amorphous SiO2 surface carrying 4.1 × 10¹⁴ OH/cm², band of the symmetric Si-O stretch of O bonded to two Si (mixed with the skeletal bend at Si bonded to C, Cl and two O; the higher in wavenumber of 2 such; 3 modes per cell) at the reacting site after the step O-H* + O-Si(nPr)Cl2* → (O)2Si(nPr)Cl* + HCl (earlier: Si(nPr)Cl3 binds at O-H and loses Cl as HCl), 1.5 nm² per periodic cell by r2SCAN+rVV10 (remark: one small patch, and a learned potential made the glass; the product may have lower forms) => mean bond length ⟨r⟩ of the stretching bonds 1.639 Å, axial component of the bond's Cartesian interatomic force constant 23.4 eV/Å²
α-Al2O3(0001) (hydroxylated, bridging OH: 15.3 nm⁻²), band of the antisymmetric C-H stretch of CH2 bonded to C and Zn (mixed with the antisymmetric C-H stretch of CH3 bonded to C; one mode per cell) at the reacting site after the step O-SiMe3* + ZnEt2 → O-ZnEt* + SiMe3Et (earlier: SiMe3(NMe2) binds at O-H and loses NMe2 as HNMe2), 1.4 nm² per periodic cell by DFT-PBEsol (remark: another conformer than in r2SCAN+rVV10; the product may have lower forms) => mean bond length ⟨r⟩ of the stretching bonds 1.106 Å
bare Ru(0001), band of the antisymmetric N-C stretch of CH3 bonded to N (mixed with the rock of CH3 bonded to N; one mode per cell) at the reacting site before the step NMe2* + H* → HNMe2 (earlier: HNMe2 dissociates at a bond to H), 1.0 nm² cell by rev-vdW-DF2 => mean bond length ⟨r⟩ of the stretching bonds 1.468 Å
uncovered (111) face of iridium, band of the Ir-O stretch of O bonded to Ir and Mo (one mode per cell) at the reacting site after the step MoO2Cl* → MoO2* + Cl* (earlier: MoO2Cl2 dissociates at its bond to Cl), 1.0 nm² per periodic cell by DFT-PBEsol (remark: the product may have lower forms) => mean bond length ⟨r⟩ of the stretching bonds 2.101 Å